Computed values

Calculations on oxygen-site nitrogen adjacent to a hydrogen interstitial defect in monoclinic HfO2 (O site with 3 Hf ligands, mean bond length 2.08 Å, net spin moment 1 μB when the charge is +3 and 0 μB when it is +2, metastable geometry at charge +3) with DD-r2SCAN (remark: it has rearranged away from the named sites; one charge is never the lowest (negative U); the pair isn't bound at some charges; such values missed their lab check) yield a Franck–Condon shift dFC in charge state +3, from the geometry of charge state +2 of 1.27 eV, a mean number of phonons emitted (Huang–Rhys factor) on relaxing in charge state +3 from the charge +2 geometry of 30, an effective vibrational quantum ħΩ at charge +3 along the generalized coordinate Q between charge states +3 and +2 of 37 meV, a Franck–Condon shift dFC in charge state +2, from the geometry of charge state +3 of 1.53 eV, a mean number of phonons emitted (Huang–Rhys factor) on relaxing in charge state +2 from the charge +3 geometry of 36 and an effective vibrational quantum ħΩ at charge +2 along the generalized coordinate Q between charge states +3 and +2 of 38 meV.